Crystal; Space group; Method; Cell volume per atom [A^3/atom]
CuSbN₂; I4̄2d, no. 122; PET-OMAD-S (machine-learned potential); 13.1